First-principles data

According to r2SCAN+rVV10, the etch step *WO2 + *F → WO2F(g) (the W is an adatom, and takes F from the terrace) on W(110) with 8.0×10¹⁴ cm⁻² F adsorbed on the terrace (surface unit cell of 1.13 nm²) has a zero-point energy correction to the barrier height of -0.02 eV.